Crystal & Symmetry & Case & Functional & Remark & Result \\
\hline
rutile TiO2 & - & (110) film at -1% biaxial strain, space group Cmmm & LDA & not checked against measurements; its symmetry isn't settled & strain energy relative to the stress-free cell 12.3 meV per formula unit; mean in-plane stress (positive if tensile) -6.9 GPa \\
anatase-structured TiO$_{2}$–HfO$_{2}$ ordered as a (100) superlattice & - & 1 and 1 cation planes in turn, stress-free, space group P21/m, the ideal anatase cell's axes, single domain at 0 K and fixed strain & LDA & the same calculation in r2SCAN+rVV10 missed its lab check & lowest principal static permittivity 12.9; middle principal static permittivity 30.6; highest principal static permittivity 41.8 \\
gaseous NbOF2⁻ & - & singlet, anion of: difluorooxoniobium & ωB97X-D3(BJ) & - & Nb-O distance 1.718 Å; Nb-F distance (center to ligand) 1.933 Å; F-Nb-F angle 129 degrees; F-Nb-O angle 116 degrees \\
clean Si(001)-2×1 & - & reaction InCH3(g) → InCH3* (adsorption of a growth species), 2.36 nm² cell & HSE06-D3(BJ)//r2SCAN+rVV10 & not checked against measurements & adsorption energy (negative if bound) -2.30 eV \\
cubic Au & No. 225 & free-standing [100] nanowire (d = 0.87 nm), periodic cell containing 14 atoms & r²SCAN & partly reconstructed from the ideal cut & density of states at the Fermi level 0.353 states/(eV atom) \\
a single Mo adatom at an A step (with a square microfacet) of Ir(111) & - & - & transition-state theory on RPBE with r2SCAN+rVV10's prefactor & the same calculation in r2SCAN+rVV10 missed its lab check on barriers & rate per path of hopping along the step's foot (25 °C) 1.2e-07 s⁻¹; rate per path of hopping along the step's foot (100 °C) 0.0011 s⁻¹; rate per path of hopping along the step's foot (250 °C) 41 s⁻¹; rate per path of hopping along the step's foot (400 °C) 14000 s⁻¹ \\
clean (100)-oriented TiN surface & - & MoO2Cl2 adsorbed on a full inhibitor layer of trichloro(propyl)silane (bound by Si(nPr)Cl3 → SiC3H7Cl2* + Cl*; 1.7 per nm²), less one molecule per cell,, 1.78 nm² supercell & transition-state theory on rev-vdW-DF2//r2SCAN+rVV10 & not checked against measurements; its electronic state is in doubt; with estimated vibrations & Arrhenius activation energy of molecular desorption (400 °C) 3.59 eV; log10 of the rate constant of molecular desorption in s⁻¹ (250 °C) -15.5; log10 of the rate constant of molecular desorption in s⁻¹ (400 °C) -7.8; log10 of the rate constant of molecular desorption in s⁻¹ (550 °C) -2.9 \\
N on O's site in amorphous In-Ga oxide (In:Ga = 1:2) & - & mean over sites & HISS & a learned potential made the glass; not checked against measurements, and a related check on crystals missed & transition level below conduction band (+1/-1) 1.47 eV; transition level above valence band (+1/-1) 2.43 eV \\
cubic Mo & No. 229 & H atoms dispersed at random in the lattice interstices, concentration of 12.0 per 100 host sites & GGA-PBEsol & - & shortest distance from H to the nearest H 2.16 Å; shortest distance from H to the nearest Mo 1.81 Å; shortest distance from Mo to the nearest Mo 2.57 Å \\
hexagonal CuSr & No. 194 & r2SCAN-optimized geometry & LAK & without dispersion, so weakly bound layers or chains may lie too far apart & product ρλ of resistivity and mean free path (constant mean free path, along a) 19.8 ×10⁻¹⁶ Ω m²; product ρλ of resistivity and mean free path (constant mean free path, along c) 20.0 ×10⁻¹⁶ Ω m²; product ρλ of resistivity and mean free path (constant mean free path, from the conductivity's mean over directions) 19.8 ×10⁻¹⁶ Ω m² \\
clean monoclinic HfO$_{2}$($\bar{1}$11) surface & - & surface Hf atom (bonded to 6 O, and to C of the adsorbate; 0.8 Å below the adsorbate-free surface's top heavy atom) beside intact adsorbed AlEt3, surface concentration Γ = 0.76 nm⁻² & HSE06 ΔSCF on r2SCAN+rVV10 geometries & its lab check passed, but had no case like this; its calibration, in a metal, may not carry over; less sure for a transition metal in a compound & core-level Hf 4f7/2 binding energy (from the vacuum level of the adsorbate-free surface, calibrated to one measured line) 21.60 eV \\
a free-standing (001) film of 6 cation layers cut from tetragonal (P42/nmc) ZrO2 & - & indexed on a 3.6 × 3.6 × 5.2 Å cell, with 1 H2O taken up on each face per 26 Å² cell & r2SCAN+rVV10 & not checked against measurements; the film left that phase as it relaxed, and what it became depends on the search & effective coordination number in cation layer 1 (counted from the surface, mean of both faces) 6.1; effective coordination number in cation layer 2 (counted from the surface, mean of both faces) 6.6; effective coordination number in cation layer 3 (counted from the surface, mean of both faces) 6.7 \\
dissociation of adsorbed SiH$_{3}$N(CH$_{3}$)$_{2}$ into adsorbed SiH$_{2}$N(CH$_{3}$)$_{2}$ and H on the Co/Si-terminated CoSi(100) surface & - & - & RPBE//rev-vdW-DF2 & not checked against measurements & reaction energy (each species adsorbed separately) -0.17 eV \\
Nb + In system (two neutral atoms in free space) & - & lowest-energy electronic solution found, head-on encounter, energy as E$_{CM}$ & scalar-relativistic PBE0 & not checked against measurements & distance of closest approach (at 1000 eV) 0.697 Å; distance of closest approach (at 3000 eV) 0.4942 Å \\
OH group replacing one S atom in a suspended 1T-ZrS$_{2}$ monolayer & - & - & r2SCAN+rVV10 & depends on the cell's size; such values missed their lab check & transition level above valence band (0/-1) 1.97 eV; transition level below conduction band (0/-1) -0.44 eV; transition level relative to the vacuum level (0/-1) -4.83 eV \\
IrAl (CsCl type) (1 1 1) APB, Ir-rich, displacement vector 1/2[1 $\bar{1}$ 1] & - & - & RPBE & not checked against measurements & antiphase boundary energy (at the chemical potential of elemental Al) 2.777 J/m² \\
amorphous Al$_{2}$O$_{3}$/amorphous In$_{3}$GaZn$_{2}$O$_{8}$ heterostructure & - & In atom (bonded to 5 O at 2.05 to 2.40 Å; 3.2 Å from the defect's centre; 5.5 Å into the amorphous In3GaZn2O8 from the interface) at an O vacancy (charge +2; 2.8 Å into the amorphous In3GaZn2O8 from the interface) in a stack & HSE06 ΔSCF & atoms' shifts narrowly missed their lab check; one small model of the interface; includes a wider rearrangement of the stack; atoms move off their sites & core-level In 3d binding-energy shift (relative to the mean line inside the amorphous In3GaZn2O8 without the defect) 0.54 eV \\
4H-SiC & - & Rh$_\text{Si}$ defect, most favourable atomic arrangement for each defect charge & r²SCAN & not checked against measurements & relaxation volume (charge 0) 5.3 Å³; slope of the formation energy with tensile biaxial strain in the (001) plane (charge 0) -73 meV/%; slope of the formation energy with tensile strain under uniaxial stress along [100] (charge 0) -29 meV/% \\
amorphous phase of InGaZnO$_{4}$ (3 K/ps quench) & - & Zn atom (bonded to 4 O; 3.68 Å from the defect) at an O vacancy (charge +2; the missing O was bonded to 2 In, 1 Ga and 1 Zn; nearest metals Zn at 2.0 Å, In at 2.4 Å, Ga at 2.6 Å, In at 2.8 Å and Zn at 3.2 Å) & HSE06 on r2SCAN geometries & such values missed their lab check; a learned potential made the glass & quadrupole coupling C_Q of ⁶⁷Zn -21.5 MHz \\
aqueous-phase water attack that breaks the Si-N bond of the Si oxynitride model cluster Si(NHSiH$_{3}$)(OSiH$_{3}$)(OH)-NHSiH$_{3}$ & - & +3 explicit H2O, pure H2O, associative & r2SCAN-D4/SMD//B3LYP-D4 & this method missed its lab check & Gibbs energy of the reactant complex relative to the separated reactants (25 °C) 12.9 kJ/mol; Gibbs energy of the first intermediate relative to the separated reactants (adduct, 25 °C) 71.7 kJ/mol; Gibbs energy of the second intermediate relative to the separated reactants (adduct, 25 °C) 21.6 kJ/mol; Gibbs energy of the product complex relative to the separated reactants (25 °C) -20.8 kJ/mol \\
rutile SnO$_{2}$ & No. 136 & H$_\text{i}$-Vac$_\text{Sn}$, charge state -2, total spin 1/2, approximate point group C1 & r2SCAN on HSE06 geometries & - & net spin on all the H atoms 0.00 electrons; net spin on all the O atoms 1.02 electrons; net spin on all the Sn atoms -0.02 electrons \\
α-cristobalite SiO$_{2}$(101) surface with 4.9 single silanol groups per nm² & - & surface O atom (bonded to H, and to Ge of the adsorbate; accepting an H bond from O, donating an H bond to O; 0.6 Å above the adsorbate-free surface's top heavy atom) beside reacted GeH2 (turned into GeH3O (with OH from the slab, on Si)), surface concentration Γ = 0.61 nm⁻² & HSE06 ΔSCF on r2SCAN+rVV10 geometries & its lab check passed, but had no case like this; other products may be lower & core-level O 1s binding energy (from the vacuum level of the adsorbate-free surface, calibrated to one measured line) 537.56 eV; core-level O 1s binding-energy shift (relative to the substrate's own line) -0.39 eV \\
Ga in place of Ag at a Σ5 symmetric tilt grain boundary in FCC Ag (boundary plane (310), tilt axis [001]) & - & uniaxial tensile strain along the GB normal at 0 K with fixed transverse dimensions, one gallium atom per 0.27 nm² of GB, bicrystal of 40 sites, 4.1 Å wide at its narrowest, 13 Å between GBs, strain measured from the undoped bicrystal's length & r²SCAN & - & distance between the Ag-Ag neighbours that the load stretches most (at 0% strain) 3.31 Å; radius of the largest void, to the nearest nucleus (at 0% strain) 2.3 Å \\
gas-phase proton-transfer reaction BBr$_{3}$ + CH$_{3}$OH → BBr$_{2}$OCH$_{3}$ + HBr & - & - & ωB97X-D3(BJ) & - & B-Br distance (reacting bond in the first reactant) 1.89 Å; B-Br Mayer bond order (reacting bond in the first reactant) 1.38; Hirshfeld charge on the B in the first reactant 0.09 e; H-O distance (reacting bond in the second reactant) 0.96 Å; H-O Mayer bond order (reacting bond in the second reactant) 0.98 \\
chd adsorbed on Al-terminated Al3Ti(110) & - & chd: 1,3-cyclohexadiene & optB88-vdW//rev-vdW-DF2 & the same calculation in rev-vdW-DF2 missed its lab check & adsorption energy (negative if bound) -0.83 eV; formation energy (against CH4(g) and H2(g)) 5.67 eV \\
the gas-phase ion-pair formation e⁻ + ReOF2 → ReOF⁺ + F⁻ + e⁻ & - & - & r2SCAN-D4//ωB97X-D3(BJ) & not checked against measurements & thermochemical threshold energy at 0 K 11.35 eV \\
an extra Co atom in hydrogenated amorphous silicon carbonitride (SiCN:H) with 39% H & - & charge +1, mean over cells' lowest sites & r²SCAN & this method missed its lab check; the glass is a bond-switching model & distance from Co to its nearest atom 1.81 Å \\
gas-phase addition Ta((CH3)3CN)(N(CH3)2)3 + HI → Ta((CH3)3CNH)(N(CH3)2)3I & - & - & ωB97X-D3(BJ) & - & reaction entropy at 298 K and 1 bar -154.2 J/(mol K); zero-point contribution to the reaction enthalpy 22.0 kJ/mol \\
tetragonal VAl$_{3}$ & No. 139 & Va$_\text{V}$ defect, Al3Ti-type structure & r2SCAN + transition-state theory with r2SCAN vibrations & this method missed its lab check on diffusion in compounds; uses lower magnetic states in which it wasn't relaxed & log10 of the defect's own diffusion coefficient in cm²/s at 300 °C (in the basal plane) -32.9 \\
O-site vacancy in 1:1 Ga:Zn amorphous oxide (cation atomic ratio) & - & site-averaged value & HSE & a learned potential made the glass; not checked against measurements; the RPA puts such levels lower in energy & transition level below conduction band (+2/0) 0.42 eV; transition level below conduction band (+2/0, after any downhill hop at each charge) 0.20 eV; transition level below conduction band (+2/0, with both charges kept at one site) 0.66 eV \\
beta-Si3N4 & P63/m & Mg on Si's site next to interstitial H, charge 0, Cs symmetry, local vibrational mode: the 3rd highest of 3 found about its light atoms, mostly of atoms other than the defect's H, in a phonon gap & PBEsol at r2SCAN's lattice & its lab check passed, but had no case like this; may lie within the host's longitudinal optical band & harmonic wavenumber 754 cm-1 \\
(Na, B)-codoped w-ZnO with Na on 4.17% and B on 4.17% of cation sites & - & cell and ions relaxed to zero stress, single Zn$_{44}$Na$_{2}$B$_{2}$O$_{48}$ SQS cell & r2SCAN+rVV10 & - & effective coordination number of O 3.5; mean bond length of O 1.887 Å \\